Computed values

| crystal | functional | remark | thermochemical threshold energy at 0 K [eV] |
|---|---|---|---|
| the gas-phase ion-pair formation e⁻ + ZnEtCl → ZnEt⁺ + Cl⁻ + e⁻ | B2GP-PLYP-D3(BJ)//ωB97X-D3(BJ) | not checked against measurements | 8.00 |
| gas-phase dissociative ionization e⁻ + SiH2(nBu) → SiH(nBu)⁺ + H + 2 e⁻ | r2SCAN-D4//ωB97X-D3(BJ) | not checked against measurements | 10.30 |
| the gas-phase dissociative ionization e⁻ + GeCl2(NHMe2) → GeCl2⁺ + HNMe2 + 2 e⁻ | r2SCAN-D4//ωB97X-D3(BJ) | not checked against measurements | 11.18 |
| the gas-phase dissociative ionization e⁻ + Ru(PH3) → Ru + PH3⁺ + 2 e⁻ | r2SCAN-D4//ωB97X-D3(BJ) | not checked against measurements; a species has a lower, rearranged form; an atom's spin-orbit lowering may be too small | 10.80 |